Calculated properties

Q: What does HSE06+rVV10 on r²SCAN+rVV10 geometries give for isolated Y atom on free-standing monolayer 1H-MoS$_2$ with one Nb-for-Mo substitution (adsorption configuration, supercell of 81 atoms excluding the adatom)?
A: The E$_{HOMO}$ − E$_{vac}$ (atom side) is -4.13 eV and the LUMO energy relative to the vacuum level on the atom's side is -3.70 eV.

Q: What does HSE06 ΔSCF on r²SCAN+rVV10 geometries give for a C atom (in C9H21O3Ti; bonded to 3 H and C; one of 6 alike) of the adsorbed product of the step O-H* + Ti(OiPr)4 → O-Ti(OiPr)3* + iPrOH on hydroxylated monoclinic HfO2(-111), with 2.3 terminal OH, 2.3 bridging OH and 2.3 H2O per nm² (coverage 0.76 per nm²) (remark: its lab check passed, but had no case like this; the product may have lower forms)?
A: The E$_B$(C 1s) (adsorbate-free surface E$_{vac}$ = 0, calibrated to one experimental line) is 289.63 eV.